Simulation summary

We ran r2SCAN meta-GGA on TaSi2/AlGaSb2(110) and found that its specific interface energy γi is 1.60 J/m². We ran r2SCAN+rVV10 on a film of ZrO2(001) [P4_2/nmc] on MgGeP2(001) [I-42d] and found that its work of separation (WoS) is 1.10 J/m², its minimum distance across the interface d_min is 1.70 angstrom and its potential step due to the interface dipole is 0.05 eV. When YCu5/diamond(001) is calculated with r2SCAN meta-GGA, the specific interface energy γi is 3.38 J/m². When a-ZrO2 covered by crystalline Zr3TiC4 is calculated with r2SCAN meta-GGA (remark: a learned potential made the glass), the separated-electrode WF is 3.886 eV and the unrelaxed work of separation is 2.080 J/m². When interfacial phosphorus impurity on silicon lattice sites, TiN(111) on Si(111) (1.95×10¹⁴ per cm²) is calculated with r2SCAN meta-GGA (remark: the reference site may not be converged; an idealized interface; this method failed its lab check), the segregation energy relative to bulk silicon is -0.94 eV. When RhSb/SiGe(110) is calculated with r2SCAN with HSE06 band edges (remark: this method failed its lab check), the Schottky barrier to the conduction band is 0.84 eV and the Schottky barrier to the valence band is 0.19 eV. When a film of BaF2(111) [Fm-3m] on TaC(100) [Fm-3m] is calculated with r2SCAN+rVV10 (remark: this method missed its lab check), the cross-plane DC dielectric constant of the film is 7.43. We ran r2SCAN meta-GGA on Nb6C5/CdSe(10-10) and found that its specific interface energy γi is 1.04 J/m².